DFT-PBEsol gives Ta2VNi in P4/mmm an elastic constant C13 of 164.4 GPa, an elastic constant C33 of 299.6 GPa, an elastic constant C44 of 66.54 GPa, a Poisson's ratio (Hill average) of 0.373, a longitudinal speed of sound in a polycrystal of 4.705 km/s and a transverse speed of sound in a polycrystal of 2.119 km/s.